Computed values

tetragonal HfZr2TiO8 (I-4) by DFT-r2SCAN → harmonic mean of the directional hole effective masses 1.666 m_e